According to r²SCAN, In2Au2Sr (No. 129) has a Vzz(Sr) of 1.12 ×10²¹ V/m², an EFG asymmetry (Sr) of 0.00, a Sr NQCC (absolute value) of 8.29 MHz and a highest Sr NQR frequency of 1.38 MHz.
At the r2SCAN+rVV10 level, TeSe2 (No. 5) shows an energy above the convex hull of 0.0 meV atom⁻¹, a cohesion energy of 2.65 eV per atom, a mass per unit volume of 5.48 g/cc and a ΔHf (incl. SOC) of -0.014 eV per atom.